compound; symmetry; system; method; remark; result
SrGaO3; Pm-3m; -; r2SCAN, from the Fermi surface; -; average plasma frequency 2.80 eV
ReRuAl; P4mm; -; PBEsol; -; "density ρ 12.73 g/cm3; Fermi-level density of states 0.65 per eV per atom"
Be4GeSi; Cmmm; -; SCAN; -; ΔE_f 0.58 eV/atom
magnesium nitrate; Pa-3; -; HSE06; with a line 84% as strong at 141 cm⁻¹; position of the strongest Raman peak (HSE06) 1181 cm⁻¹
MgSc3N4; Pm-3m; -; PBEsol; -; magnetization M 0.00 μ_B/atom
ScBeB(20-23) slab; P6_3/mmc; -; r2SCAN; -; γ_surf 2.07 J/m²
Ra2PbTiO6; P6_3/mmc; -; r2SCAN; -; "density ρ 8.76 g/cm3; formation energy ΔE_cp relative to the most competing phases -12 meV per atom; cohesive energy per atom 5.33 eV/atom"
γ-gallium selenide; R3m; -; DD-r2SCANH with spin-orbit coupling; -; energy by which the lowest direct gap exceeds the band gap with the DD-r2SCANH functional 0.00 eV
BiAsO3; Cc; -; r2SCAN+D4; -; density ρ 7.05 g/cm3
Ba2AuP; Fm-3m; temperature: 600, bands: hse06, carriers: electrons, doping: 19; perturbation theory (r2SCAN); -; high-frequency dielectric constant ε_∞ used in the AMSET calculation 14.7
Sc3C4; Cmcm; -; r2SCAN; -; "density ρ 3.60 g/cm3; formation energy ΔE_cp relative to the most competing phases -3 meV per atom; cohesive energy per atom 6.63 eV/atom; Fermi-level density of states 0.29 per eV per atom"
β-sulphur trioxide; -; -; HSE06; -; calculated direct band gap 7.18 eV